formula & functional & remark & E$_{segr}$ vs the solute in its ground-state site in bulk Ru (<0 = bound) [eV] \\
\hline
Cu diffusing along the (11-21)[1-100] STGB of hcp Ru & RPBE & the same calculation in r2SCAN missed its lab check & -0.50 \\